crystal; symmetry; system; method; remark; E − E(C2 order, 67% unlike pairs) [meV atom⁻¹]
Mg2SiGeP2As2; C2; C2 ordered phase, 50% dissimilar pairs; optB86b-vdW; doubtful: it includes the strain energy of another functional's geometry; 0.988
ZnHgAs2P2; C2; C2 ordered phase, 50% dissimilar pairs; WC; doubtful: it includes the strain energy of another functional's geometry; 5.270